{"formula": "cubic double perovskite strontium aluminum niobate", "case": "+1.2% uniaxial deformation along [111]", "xc": "GLLB-SC", "remark": "doubtful", "hole mass (harmonic mean over directions) [m_e]": 1.421}
{"formula": "triclinic ZnAl3AsSe4", "sg": "P1, triclinic", "xc": "TASK", "remark": "doubtful", "hole mass (harmonic mean over directions) [m_e]": 0.540}
{"formula": "delafossite LaCuO2", "case": "under biaxial strain of -1.5% in the (11-20) plane", "xc": "vdW-DF", "remark": "doubtful", "hole mass (harmonic mean over directions) [m_e]": 2.117}
{"formula": "HfPt2Se6", "sg": "C2/m", "xc": "LDA", "remark": "doubtful: the gap is so narrow that the bands may be inverted", "hole mass (harmonic mean over directions) [m_e]": 0.524}
{"formula": "orthorhombic CN", "sg": "Pnnm, orthorhombic", "case": "P = 16 GPa", "xc": "rSCAN", "hole mass (harmonic mean over directions) [m_e]": 0.646}
{"formula": "trigonal strontium astatide", "sg": "P-3m1, trigonal", "xc": "LDA", "hole mass (harmonic mean over directions) [m_e]": 0.575}
{"formula": "InTaO4", "sg": "Cmcm", "case": "-2.4% biaxial strain in the (001) plane", "xc": "TPSS", "hole mass (harmonic mean over directions) [m_e]": 1.487, "energy relative to the unstrained cell [meV/atom]": 9.133, "mean in-plane stress, positive in tension [GPa]": -3.632}
{"formula": "Os2As2TeSe", "sg": "P-1", "xc": "r²SCAN+rVV10", "hole mass (harmonic mean over directions) [m_e]": 0.592}
{"formula": "Sr2AgO2Br", "sg": "R-3m", "xc": "SCAN", "remark": "doubtful", "hole mass (harmonic mean over directions) [m_e]": 5.682}
{"formula": "rhombohedral Pb3Zn2Se2Te3", "sg": "R3m, rhombohedral", "xc": "r2SCAN", "hole mass (harmonic mean over directions) [m_e]": 0.565}
{"formula": "triclinic C4H6Cl10Si4", "sg": "P-1, triclinic", "xc": "r²SCAN+D3(BJ)", "hole mass (harmonic mean over directions) [m_e]": 2.045}
{"formula": "monoclinic Pb5Se2I6", "sg": "C2/m, monoclinic", "xc": "r²SCAN+rVV10", "hole mass (harmonic mean over directions) [m_e]": 1.504}